Computed values

Compound	Case	Functional	Remark	Result
iPrOH adsorbed on chlorinated rutile TiO2(110), with 2.6 terminal Cl and 2.6 bridging Cl per nm²	coverage 0.87 per nm², intact	r²SCAN+rVV10	not checked against measurements; depends on the slab's thickness	adsorption energy (negative if bound) -1.65 eV
CH3CH(CH3)OH adsorbed on Ir(111) precovered with 7.8 CO per nm²	1.03 nm² cell	rev-vdW-DF2	this method missed its lab check on clean surfaces; the layer rearranges into a higher form than its reference, and a lower one may exist	adsorption energy E$_{ads}$ (negative = bound) -0.51 eV; change in E$_{ads}$ with respect to the pristine surface (positive = less strongly bound) 0.35 eV
AlH(CH$_3$)$_2$ on Al/Ni-terminated NiAl(110) in the presence of preadsorbed CH$_3$ (5.3 × 10¹⁴ cm⁻²)	0.94 nm² cell	optB88-vdW//rev-vdW-DF2	the same calculation in rev-vdW-DF2 missed its lab check on clean surfaces	adsorption energy E$_{ads}$ (negative = bound) -1.94 eV; change in E$_{ads}$ with respect to the pristine surface (positive = less strongly bound) -0.22 eV
SiH3(NMe2) adsorbed on 4H-SiC(000-1), with one H on each top C atom	coverage 1.02 per nm², intact	rev-vdW-DF2//r²SCAN+rVV10	not checked against measurements	adsorption energy (negative if bound) -0.38 eV
PhNH2 on bare Ru(10-10)	coverage 1.09 per nm², intact	vdW-DF2	the same calculation in r2SCAN+rVV10 missed its lab check	adsorption energy (negative if bound) -1.33 eV
WCl$_5$ adsorbed on the clean Ti(0001) surface	coverage 0.84 per nm², intact	r²SCAN+rVV10	this method missed its lab check; the slab's magnetism is unchecked; the slab's magnetism is probably much exaggerated; at best metastable, as a reacted form is lower in r2SCAN+rVV10	adsorption energy (negative if bound) -8.02 eV
Ru(CO)4 adsorbed on Ru/Si-terminated CsCl-type RuSi(110) precovered with 4.1 I per nm²	0.97 nm² cell	optB88-vdW//rev-vdW-DF2	the same calculation in rev-vdW-DF2 missed its lab check on clean surfaces	adsorption energy E$_{ads}$ (negative = bound) -2.35 eV
HI on the (110) surface of molybdenum precovered with 10.7 fluorine atoms per nm²	1.12 nm² cell	r²SCAN+rVV10//rev-vdW-DF2	the same calculation in rev-vdW-DF2 missed its lab check on clean surfaces; an adsorbed state may be short-lived; the layer has a lower arrangement that the search missed	adsorption energy E$_{ads}$ (negative = bound) -0.66 eV; change in E$_{ads}$ with respect to the pristine surface (positive = less strongly bound) 0.34 eV
SiH3CH3 adsorbed on Si-terminated PtSi(011) (axes b < a < c) precovered with 4.4 PF3 per nm²	1.58 nm² cell	rev-vdW-DF2	this method missed its lab check on clean surfaces; the layer rearranges into a lower form than its reference; the search may have missed a lower arrangement of the layer	adsorption energy E$_{ads}$ (negative = bound) -0.34 eV; change in E$_{ads}$ with respect to the pristine surface (positive = less strongly bound) -0.04 eV
atomic I on CO-precovered (8.6 nm⁻²) Ni/Si-terminated NiSi(111)	1.16 nm² cell	rev-vdW-DF2	this method missed its lab check on clean surfaces; the surface itself rearranges; the layer rearranges into a higher form than its reference, and a lower one may exist	adsorption energy E$_{ads}$ (negative = bound) -2.28 eV; change in E$_{ads}$ with respect to the pristine surface (positive = less strongly bound) 0.51 eV
CH3 adsorbed on Si-terminated tetragonal MoSi2(112) precovered with 19.4 Mo per nm²	1.24 nm² cell	rev-vdW-DF2	this method missed its lab check on clean surfaces; the surface itself rearranges; the layer rearranges into a lower form than its reference	adsorption energy E$_{ads}$ (negative = bound) -3.08 eV; change in E$_{ads}$ with respect to the pristine surface (positive = less strongly bound) -0.24 eV
SiH$_3$CH$_3$ at Si-terminated WSi$_2$(112) (tetragonal polymorph) precovered by 4.8 CH$_3$ per nm²	1.24 nm² cell	RPBE//rev-vdW-DF2	the same calculation in rev-vdW-DF2 missed its lab check on clean surfaces	adsorption energy E$_{ads}$ (negative = bound) 0.17 eV; change in E$_{ads}$ with respect to the pristine surface (positive = less strongly bound) 0.02 eV
N$_2$H$_4$ adsorbed on the clean Pd(111) surface	coverage 0.95 per nm², intact	r²SCAN+rVV10	this method missed its lab check	adsorption energy (negative if bound) -1.41 eV
hexafluoroacetylacetone (enol) adsorbed on hydroxylated monoclinic HfO2(-111), with 2.3 terminal OH, 2.3 bridging OH and 2.3 H2O per nm²	coverage 0.76 per nm², intact	r²SCAN+rVV10	not checked against measurements; at best metastable, as a reacted form is lower in r2SCAN+rVV10; a bond of the surface opens	adsorption energy (negative if bound) -0.93 eV
SiH3(NMe2) adsorbed on amorphous Ta2O5 with 4.7 OH per nm²	coverage 0.79 per nm², intact	HSE06-D3//r²SCAN+rVV10	not checked against measurements; one small patch, and a learned potential made the glass; the surface is metastable, as it has a lower form	adsorption energy (negative if bound) -1.37 eV
MgCp2 adsorbed on GaN(0001), with OH on three in four of the top Ga atoms and H2O on the rest	coverage 0.95 per nm², intact	rev-vdW-DF2//r²SCAN+rVV10	not checked against measurements; partly dissociated, with a bond stretched by over 18%; the gap nearly closes, so it's sensitive to the cell and method; the slab has an unscreened polarization field; the surface is metastable, as it has a lower form; a bond of the surface opens	adsorption energy (negative if bound) -0.80 eV
CH$_4$(ads) on CoSi$_2$(111) (Si-term., 5.4 CH$_3$/nm² preadsorbed)	1.12 nm² cell	optB88-vdW//rev-vdW-DF2	the same calculation in rev-vdW-DF2 missed its lab check on clean surfaces; the surface itself rearranges	adsorption energy E$_{ads}$ (negative = bound) -0.22 eV; change in E$_{ads}$ with respect to the pristine surface (positive = less strongly bound) -0.06 eV
PF3 adsorbed on Ni-terminated δ-Ni2Si(100) (axes b < a < c) precovered with 1.9 PF3 per nm²	1.05 nm² cell	optB88-vdW//rev-vdW-DF2	the same calculation in rev-vdW-DF2 missed its lab check on clean surfaces	adsorption energy E$_{ads}$ (negative = bound) -1.63 eV; change in E$_{ads}$ with respect to the pristine surface (positive = less strongly bound) 0.00 eV
SiMe4 adsorbed on a free monolayer of WS2	coverage 0.72 per nm², intact	ωB97M-V//r²SCAN+rVV10	not checked against measurements	adsorption energy (negative if bound) -0.42 eV
SiMe3Cl adsorbed on bare zinc-blende ZnS(110)	coverage 0.82 per nm², intact	HSE06-D3//r²SCAN+rVV10	the same calculation in r2SCAN+rVV10 missed its lab check	adsorption energy (negative if bound) -0.80 eV
SiCl4 adsorbed on Co/Si-terminated CoSi(100) precovered with 1.9 (EtCp) per nm²	1.56 nm² cell	optB88-vdW//rev-vdW-DF2	the same calculation in rev-vdW-DF2 missed its lab check on clean surfaces	adsorption energy E$_{ads}$ (negative = bound) -0.71 eV
InMe3 adsorbed on bare monoclinic ZrO2(001)	coverage 0.93 per nm², intact	HSE06-D3//r²SCAN+rVV10	not checked against measurements; the surface is metastable, as it has a lower form	adsorption energy (negative if bound) -1.67 eV
OH adsorbed on fluorinated hexagonal La2O3(0001), with 15.0 F per nm²	coverage 0.83 per nm², intact	HSE06-D3//r²SCAN+rVV10	not checked against measurements; one of several forms of this termination; the surface is metastable, as it has a lower form; a bond of the surface opens	adsorption energy (negative if bound) -1.33 eV
Al(iPr-amd)(CH3)2 adsorbed on Al/Cu-terminated η2-CuAl(001) (axes b < c < a)	iPr-amd: N,N'-diisopropylacetamidinate	rev-vdW-DF2	this method missed its lab check	adsorption energy E$_{ads}$ (negative = bound) -1.24 eV; formation energy referenced to solid Al and gas-phase CH$_4$, NH$_3$ and H$_2$ 5.43 eV